Computed values

Q: What does r²SCAN give for an Ag substitutional on Al (Ag_Al) in NiAl2O4 [I4_1/amd, tetragonal] (site fraction 1/8)?
A: The mean density of states in a window of roughly ±0.4 eV centred on E_F is 0.101 states/eV per atom, the electron spin polarization in an energy window around E_F is -72.27 %, the net spin magnetisation per cell is 10 μ_B and the largest atomic spin magnetic moment is 1.709 μ_B.

Q: What does HISS give for the (11-20) surface of Na2LiCoH6 [P-3m1] (5.0 Å film)?
A: The electron affinity is 1.5 eV.

Task: estimate the r2SCAN+SOC result for TaNbW2Se8 [P3m1].
Answer: mean density of states in a window of roughly ±0.4 eV centred on E_F 0.358 states/eV per atom

Q: What does HSE06 give for the (010) surface of Sc2Pt2Ga3Al [Cm] (4.2 Å film)?
A: The work function is 4.3 eV.

Task: estimate the BEEF-vdW result for a (010) slab of Sc4NS [C2/m, monoclinic] (10.0 Å thick film).
Answer: computed electronic band gap 0.0 eV

Q: What does MACE-MPA-0 (machine-learned potential) give for a Ru substitutional on Co (Ru_Co) in Fe6CoPt [Pmmm, orthorhombic] (site fraction 1/4)?
A: The energy of substitution is 0.5 eV.

Q: What does r2SCAN+D3(BJ) give for an As substitutional on S (As_S) (site 4 of 4) in TaW3S8 [Imm2, orthorhombic] (site fraction 1/16)?
A: The mean density of states in a window of roughly ±0.4 eV centred on E_F is 0.253 states/eV per atom.

Q: What does PET-MAD-S 1.6 (machine-learned potential) give for a neutral Sc-on-La antisite defect (Sc_La) (site 2 of 2) in La3Y12Sc [P4/mmm, tetragonal] (supercell size: 32 atoms, reference: pure elements)?
A: The formation energy is 0.3 eV.

Q: What does r²SCAN give for a neutral Te-on-Sc antisite defect (Te_Sc) (9-fold site) in Sc5Si2Te [Fmmm, orthorhombic] (periodic cell with 32 atoms)?
A: The mean radial shift ⟨Δr⟩ of the defect's first neighbours (negative if inward) is 0.060 angstrom and the greatest distance moved by any host atom is 0.257 angstrom.

Q: What does HSE06 give for BeO [P6_3/m, hexagonal]?
A: The computed minimum direct band gap is 8.363 eV.
As measured, BeO (P63mc) has a band gap of 10.5 eV.

Q: What does PET-MAD-S 1.6 (machine-learned potential) give for a (100) slab of Cd2SeTe [P4/nmm, tetragonal] (6.2 Å thick film)?
A: The surface energy per unit area is 0.5 J/m^2.

Q: What does HISS give for a (110) slab of RuFe2Al3 [P4/mmm, tetragonal] (6.2 Å thick film)?
A: The computed electronic band gap is 0.0 eV.

Task: estimate the PBEsol result for an Ir substitutional on Pt (Ir_Pt) in Ca7CuPt2O12 [C2, monoclinic] (site fraction 1/4).
Answer: net spin magnetisation per cell 3 μ_B and largest atomic spin magnetic moment 0.564 μ_B

Task: estimate the N12 result for Zn substituting for Co in Mn2CoIn [F-43m] (1 in 8) (remark: doubtful).
Answer: mean density of states in a window of roughly ±0.4 eV centred on E_F 0.915 states/eV per atom, electron spin polarization in an energy window around E_F 11.45 %, net spin magnetisation per cell 13.38 μ_B and largest atomic spin magnetic moment 3.240 μ_B

Task: estimate the PBEsol result for Co3PdNi2 [P-6m2, hexagonal].
Answer: formation energy from the elements 0.1 eV per atom

Task: estimate the PBEsol result for a Cl substitutional on S (Cl_S) (site 2 of 3) in Hg2Zn2S3Se [Pm, monoclinic] (site fraction 1/12).
Answer: computed largest gap near E_F 0.227 eV and computed ε(lowest unoccupied) − ε(highest occupied) 0.000 eV

Task: estimate the HSE06 result for a neutral Sb-on-As antisite defect (Sb_As) (next to 4 Al) in GaAl3As2Sb2 [R3m, rhombohedral] (periodic cell with 32 atoms).
Answer: computed largest gap near E_F 0.564 eV and computed ε(lowest unoccupied) − ε(highest occupied) 0.564 eV

Q: What does LDA give for Nb3Te2 [I4/mmm]?
A: The mean density of states in a window of roughly ±0.4 eV centred on E_F is 0.570 states/eV per atom.

Task: estimate the LDA result for the (010) surface of MgTe [Pmmn] (7.0 Å film).
Answer: electron affinity 3.6 eV

Task: estimate the PBEsol result for Ta4Nb4Mo [I4/mmm, tetragonal].
Answer: formation energy from the elements 0.0 eV per atom

Task: estimate the r²SCAN result for WPt [Pmma, orthorhombic].
Answer: cell length a 4.492 angstrom, lattice parameter b 2.742 angstrom, unit cell dimension c 4.973 angstrom, density 20.55 g/cm^3, nearest-neighbor distance averaged over all atoms 2.742 angstrom and mean separation ⟨d⟩ between tungsten and its 12 closest neighbors 2.788 angstrom

Task: estimate the HSE06 result for a neutral vacant W site (Va_W) in WCl4 [C2/m, monoclinic] (periodic cell with 40 atoms) (remark: doubtful).
Answer: computed largest gap near E_F 0.432 eV and computed ε(lowest unoccupied) − ε(highest occupied) 0.432 eV

Q: What does LDA give for CaMgPt2Al [I-4m2]?
A: The mean density of states in a window of roughly ±0.2 eV centred on E_F is 0.410 states/eV per atom.

Q: What does HSE06 give for a Cu substitutional on Pt (Cu_Pt) (site 2 of 3) in tetragonal Pt3Al [P4/mbm, tetragonal] (site fraction 1/24)?
A: The mean density of states in a window of roughly ±0.4 eV centred on E_F is 0.371 states/eV per atom.